With HSE06-D3(BJ)//r²SCAN+rVV10, we obtain for the reaction OH* + iPrOH → OiPr* + H2O (iPrOH = isopropanol) on amorphous SiO2 surface with an OH density of 4.1 nm⁻² (A = 1.45 nm² per cell) (remark: r2SCAN+rVV10 missed its lab check on barriers; one patch of a glass that a learned potential made; the slab has a lower form) an activation barrier (from the adsorbed state) of 1.63 eV and a transition-state energy (relative to the separated reactants) of 0.52 eV.